First-principles data

- Zr8Fe3Ni (P422, tetragonal): HSEsol calculated bandgap 0.0 eV
- BaSrCuO2Se (I4/mmm), +0.5% biaxial strain in the (001) plane: HSE calculated bandgap 0.0 eV
- TlSiS3 (P-31m, trigonal): HSE06+D3 calculated bandgap 1.2 eV
- Zr2SnS2Se4 (P3m1, trigonal): HSE06+D3(BJ) calculated bandgap 0.8 eV
- Ga3AlPN3 (Pm, monoclinic), -0.8% strain applied along the [100] axis: r²SCAN calculated bandgap 0.3 eV
- K3OBr (P4/mbm, tetragonal): M05 calculated bandgap 2.9 eV
- rhombohedral Sb: LDA calculated bandgap 0.0 eV; vs measured: Sb (amorphous): band gap 0.1 eV
- VAlO2 (R-3m): PBEsol+SOC calculated bandgap 0.0 eV
- Cu3Au-type MnZn3: r²SCAN+rVV10 (remark: not the ground state) calculated bandgap 0.0 eV
- Al3PSb2 (Imm2, orthorhombic): TASK calculated bandgap 1.7 eV
- CsKBiF6 (P3m1): r²SCAN calculated bandgap 0.0 eV
- Nb4W (R-3m, rhombohedral): HSE calculated bandgap 0.0 eV
- Ag2CuAl (P4mm, tetragonal): HSE calculated bandgap 0.0 eV
- Hg4SeTe3 (P-4m2, tetragonal): LDA calculated bandgap 0.0 eV
- LaPt (P63/mmc, hexagonal): HSE calculated bandgap 0.0 eV; vs measured: LaPt (Cmcm): band gap 0 eV (a metal, no gap)
- GeSi7C8 (R3m, rhombohedral): LDA calculated bandgap 1.6 eV
- Ni3Sn4 (C2/m, monoclinic), under 15 GPa: TPSS calculated bandgap 0.0 eV; vs measured: Ni3Sn4 (C2/m) at ambient pressure: band gap 0 eV (metallic, no gap)
- SrCa2N2 (P-3m1, trigonal): HSE calculated bandgap 2.6 eV
- Sr4IrRu (P4/mmm, tetragonal): HSE calculated bandgap 0.0 eV
- IrB (P4/nmm, tetragonal): HSE calculated bandgap 0.0 eV
- GaAlAsSb (P3m1, trigonal): AM05 calculated bandgap 0.3 eV
- AlZr6Sn (P-6m2), on the lattice of MgZr6Sn: LDA calculated bandgap 0.0 eV
- Ge4SnTe5 (Immm, orthorhombic): rVV10 calculated bandgap 0.2 eV
- LaScV2O8 (I-4m2, tetragonal): DD-r²SCANH calculated bandgap 4.9 eV
- Hf6PtAl2 (P-62m, hexagonal), under 8 GPa: HSE calculated bandgap 0.0 eV
- PtIrSi (P4/nmm, tetragonal): HISS+SOC calculated bandgap 0.0 eV
- ScZr2Al (I4/mmm, tetragonal): HISS+SOC calculated bandgap 0.0 eV
- PbHgSSe (P3m1, trigonal): GGA-PBEsol calculated bandgap 0.7 eV
- Sc2TiN2 (R-3m, rhombohedral): HSE03+SOC calculated bandgap 0.0 eV
- TaVGa2 (Amm2), +1.6% biaxial strain in the (001) plane, other dimensions held: HSE calculated bandgap 0.0 eV
- AlTaO4 (C2/m, monoclinic): vdW-DF calculated bandgap 4.2 eV
- In3GaAsPSb2 (Cm, monoclinic), under biaxial strain of -0.5% in the (001) plane: HISS calculated bandgap 0.5 eV